Calculated properties

According to r²SCAN, H diffusion along the Σ5 (310)[001] symmetric tilt grain boundary in bcc Mo (remark: this method missed its lab check) has a segregation energy from its most stable site in bulk Mo (negative if bound) of -0.77 eV.